At the HISS level, a F–In defect pair (F(O)–In(Hf)) in baddeleyite-type hafnium dioxide (O site type: 3 × Hf at mean 2.08 Å, spin polarization 1 μB at q = -1 and 0 μB at q = -2) (remark: one charge is never the lowest (negative U); it has rearranged away from the named sites; one vibration describes it poorly; from an extrapolated curve; such values missed their lab check) shows a S (q = -2, from the q = -1 geometry) of 66.

At the HISS level, P incorporated on the Si sublattice (P(Si)) in sinoite (disilicon dinitride oxide) (spin magnetic moments of 0 and 1 μB in charge states -1 and -2, respectively) (remark: it has rearranged away from the named sites; one charge is never the lowest (negative U); one vibration describes it poorly; such values missed their lab check) shows a S (q = -1, from the q = -2 geometry) of 43, an effective vibrational energy ħΩ of the charge -1 state along the -1/-2 configuration coordinate of 60 meV, an effective vibrational energy ħΩ of the charge -2 state along the -1/-2 configuration coordinate of 27 meV and a 0 K emission peak width (FWHM) for capture of a VBM hole by the -2 charge state of 0.58 eV.

At the HSE06 level, a Se–vacancy defect pair (Se(As)–V(As)) in cubic gallium(III) arsenide (spin magnetic moments of 0 and 1 μB in charge states +2 and +1, respectively) (remark: one charge is never the lowest (negative U); the pair isn't bound at some charges; one vibration describes it poorly; such values missed their lab check) shows a S (q = +2, from the q = +1 geometry) of 49, an effective vibrational energy ħΩ of the charge +2 state along the +2/+1 configuration coordinate of 11 meV, a S (q = +1, from the q = +2 geometry) of 37 and an effective vibrational energy ħΩ of the charge +1 state along the +2/+1 configuration coordinate of 14 meV.

At the HSE06 level, Ir incorporated on the Zn sublattice (Ir(Zn)) in wurtzite zinc(II) oxide (#186) (spin magnetic moments of 2 and 3 μB in charge states +1 and 0, respectively) (remark: a lower electronic state was found; one vibration describes it poorly; from an extrapolated curve; such values missed their lab check) shows a S (q = 0, from the q = +1 geometry) of 60.

At the HSE06 level, an Al–H defect pair (Al(Si)–H(i)) in β-trisilicon tetranitride (#176) (overall spin moment 0 μB when the defect charge is 0, 1 μB when it is -1, metastable arrangement when it is 0) (remark: a lower electronic state was found; one charge is never the lowest (negative U); one vibration describes it poorly; such values missed their lab check) shows a S (q = 0, from the q = -1 geometry) of 15, an effective vibrational energy ħΩ of the charge 0 state along the 0/-1 configuration coordinate of 329 meV and an effective vibrational energy ħΩ of the charge -1 state along the 0/-1 configuration coordinate of 59 meV.

At the HSE06 level, a Mg–H defect pair (Mg(Al)–H(i)) in wurtzite aluminium nitride (#186) (overall spin moment 0 μB when the defect charge is 0, 1 μB when it is -1, metastable arrangement when it is -1) (remark: one charge is never the lowest (negative U); one vibration describes it poorly; such values missed their lab check) shows a S (q = 0, from the q = -1 geometry) of 20, an effective vibrational energy ħΩ of the charge 0 state along the 0/-1 configuration coordinate of 196 meV, an effective vibrational energy ħΩ of the charge -1 state along the 0/-1 configuration coordinate of 74 meV and a 0 K emission peak width (FWHM) for capture of a VBM hole by the -1 charge state of 0.90 eV.

According to r2SCAN, Sb incorporated on the Y sublattice (Sb(Y)) in bixbyite yttrium(III) oxide (Y site type: 6 × O at mean 2.28 Å, spin polarization 0 μB at q = -2 and 1 μB at q = -3) (remark: it has rearranged away from the named sites; one charge is never the lowest (negative U); one vibration describes it poorly; one charge would lose its carrier to a band; such values missed their lab check) has a S (q = -2, from the q = -3 geometry) of 93, an effective vibrational energy ħΩ of the charge -2 state along the -2/-3 configuration coordinate of 18 meV and an effective vibrational energy ħΩ of the charge -3 state along the -2/-3 configuration coordinate of 17 meV.

At the HSE06 level, a C–F defect pair (C(Si)–F(i)) in alpha-quartz silicon dioxide (#154) (spin magnetic moments of 1 and 0 μB in charge states -2 and -3, respectively) (remark: it has rearranged away from the named sites; the pair isn't bound at some charges; an unsure charge correction; one vibration describes it poorly; such values missed their lab check) shows a S (q = -2, from the q = -3 geometry) of 80, an effective vibrational energy ħΩ of the charge -2 state along the -2/-3 configuration coordinate of 39 meV and an effective vibrational energy ħΩ of the charge -3 state along the -2/-3 configuration coordinate of 42 meV.

According to r2SCAN, N incorporated on the O sublattice (N(O)) in monoclinic zirconium oxide (O sublattice position coordinated by 3 Zr atoms, mean separation 2.09 Å, total spin magnetization 0 μB (charge state +3), 1 μB (charge state +2), metastable state of the +2 defect) (remark: one charge is never the lowest (negative U); the spin is unsure; a lower electronic state was found; one vibration describes it poorly; from an extrapolated curve; such values missed their lab check) has a S (q = +2, from the q = +3 geometry) of 100.

According to r2SCAN, interstitial Ga in zinc-blende GaP (F-43m) (net spin 0 μB at charge +1 and 1 μB at charge 0) (remark: one charge is never the lowest (negative U); one vibration describes it poorly; such values missed their lab check) has a S (q = +1, from the q = 0 geometry) of 53, an effective vibrational energy ħΩ of the charge +1 state along the +1/0 configuration coordinate of 18 meV, an effective vibrational energy ħΩ of the charge 0 state along the +1/0 configuration coordinate of 11 meV and a 0 K emission peak width (FWHM) for capture of a VBM hole by the 0 charge state of 0.12 eV.

At the r2SCAN level, P on S's site in zinc-blende ZnS (F-43m) (net spin 0 μB at charge +1 and 1 μB at charge 0) (remark: the spin is unsure; one charge would lose its carrier to a band; one vibration describes it poorly; from an extrapolated curve; such values missed their lab check) shows a S (q = +1, from the q = 0 geometry) of 8.5.

According to DD-r2SCAN, N on O's site in MgO (Fm-3m) (net spin 1 μB at charge +2 and 2 μB at charge +1) (remark: one charge is never the lowest (negative U); one vibration describes it poorly; from an extrapolated curve; such values missed their lab check) has a S (q = +2, from the q = +1 geometry) of 18.

According to r2SCAN, F on C's site in 3C-SiC (F-43m) (net spin 1 μB at charge +2 and 0 μB at charge +1) (remark: one vibration describes it poorly; such values missed their lab check) has a S (q = +2, from the q = +1 geometry) of 33, an effective vibrational energy ħΩ of the charge +2 state along the +2/+1 configuration coordinate of 27 meV, a S (q = +1, from the q = +2 geometry) of 8.3 and an effective vibrational energy ħΩ of the charge +1 state along the +2/+1 configuration coordinate of 33 meV.

According to DD-r2SCAN, a vacancy of Ge in alpha-quartz GeO2 (P3121) (net spin 0 μB at charge -2 and 1 μB at charge -3, in a metastable form at charge -2) (remark: a lower electronic state was found; one charge is never the lowest (negative U); an unsure charge correction; one vibration describes it poorly; from an extrapolated curve; such values missed their lab check) has a S (q = -3, from the q = -2 geometry) of 54.

According to r2SCAN, a Ge–Si defect pair (Ge(Si)–Si(i)) in diamond cubic elemental silicon (overall spin moment 1 μB when the defect charge is +1, 0 μB when it is 0, metastable arrangement when it is 0) (remark: one charge is never the lowest (negative U); it has rearranged away from the named sites; one vibration describes it poorly; such values missed their lab check) has a S (q = +1, from the q = 0 geometry) of 20, an effective vibrational energy ħΩ of the charge +1 state along the +1/0 configuration coordinate of 18 meV, a S (q = 0, from the q = +1 geometry) of 16, an effective vibrational energy ħΩ of the charge 0 state along the +1/0 configuration coordinate of 12 meV and a luminescence band width at 0 K for capture of an electron by the defect with charge +1 of 0.08 eV.

According to HISS, Cd incorporated on the Ti sublattice (Cd(Ti)) in tetragonal strontium titanium oxide (spin magnetic moments of 0 and 1 μB in charge states 0 and -1, respectively) (remark: one charge is never the lowest (negative U); one vibration describes it poorly; depends on the cell's size; may include a distortion of the host itself; from an extrapolated curve; such values missed their lab check) has a S (q = 0, from the q = -1 geometry) of 60 and a S (q = -1, from the q = 0 geometry) of 150.

According to r2SCAN, a Hf–F defect pair (Hf(In)–F(i)) in indium gallium zinc oxide (#10) (ordered cation arrangement, at the In site with 6 O nearest neighbours, mean distance 2.19 Å, net magnetization 0 μB in charge state +2 and 1 μB in charge state +1) (remark: the same atoms are lower as another defect; a lower electronic state was found; one charge would lose its carrier to a band; one vibration describes it poorly; from an extrapolated curve; such values missed their lab check) has a S (q = +1, from the q = +2 geometry) of 110.

At the DD-r2SCAN level, interstitial Fe in alpha-Al2O3 (R-3c) (net spin 1 μB at charge -1 and 2 μB at charge -2) (remark: one charge is never the lowest (negative U); the spin is unsure; a lower electronic state was found; one vibration describes it poorly; from an extrapolated curve; such values missed their lab check) shows a S (q = -2, from the q = -1 geometry) of 58.

At the DD-r2SCAN level, an As–N defect pair (As(N)–N(i)) in wurtzite gallium(III) nitride (spin magnetic moments of 0 and 1 μB in charge states +3 and +2, respectively) (remark: it has rearranged away from the named sites; one charge is never the lowest (negative U); one vibration describes it poorly; from an extrapolated curve; such values missed their lab check) shows a S (q = +2, from the q = +3 geometry) of 110.

According to DD-r2SCAN, a Bi–P defect pair (Bi(Ge)–P(Ge)) in diamond-cubic germanium (spin magnetic moments of 1 and 0 μB in charge states +1 and 0, respectively) (remark: one charge is never the lowest (negative U); it has rearranged away from the named sites; one vibration describes it poorly; from an extrapolated curve; such values missed their lab check) has a S (q = +1, from the q = 0 geometry) of 42 and a S (q = 0, from the q = +1 geometry) of 27.

At the r2SCAN level, Se on O's site in beta-Ga2O3 (C2/m) (on the O site with 3 Ga neighbours at a mean 1.91 Å, net spin 0 μB at charge +2 and 1 μB at charge +1) (remark: a lower electronic state was found; one charge is never the lowest (negative U); one vibration describes it poorly; such values missed their lab check) shows a S (q = +2, from the q = +1 geometry) of 30, an effective vibrational energy ħΩ of the charge +2 state along the +2/+1 configuration coordinate of 49 meV and an effective vibrational energy ħΩ of the charge +1 state along the +2/+1 configuration coordinate of 31 meV.